Computed values

crystal, case, method, remark, surface density of contacts between the film's Zr and the electrode's Ru [per nm²], smallest interatomic separation between film-side Zr and electrode-side Ru [Å], mean interfacial bond length between film Zr and electrode Ru [Å], surface density of contacts between the film's Hf and the electrode's Ru [per nm²], smallest interatomic separation between film-side Hf and electrode-side Ru [Å], mean interfacial bond length between film Hf and electrode Ru [Å]
a shorted capacitor of polar (Pca21) Hf0.5Zr0.5O2 (001) between RuAl(110) electrodes, "8 cation planes thick, ordered alloy, CsCl-type RuAl strained to fit the film, abrupt single-domain model, polarization counted from cubic fluorite, with 1/2 F added for each outermost cation at its top interface, polarized toward the top interface, at the interface that the polarization points away from", r2SCAN+rVV10, not checked against measurements, 6.3, 2.73, 3.28, 6.3, 2.78, 3.34